the Hf site occupied by La in a stack of amorphous HfO2 between two W(110) contacts with an extra 6.2 O per nm² (in a-HfO2, 9.1 Å from the outermost atomic plane of the electrode at interface 2, coordinated by 7 O, 8.8×10¹³ cm⁻²) was studied in r2SCAN meta-GGA (remark: one site in one model), where its formal charge state of the defect at the electrode's EF equals -1 e, its defect-to-electrode electron transfer (Bader charge analysis) equals -0.37, its charge state of the La atom by Bader charge partitioning equals 2.15 e and its nearest-neighbour distance of the La atom (La–O) equals 2.28 Å.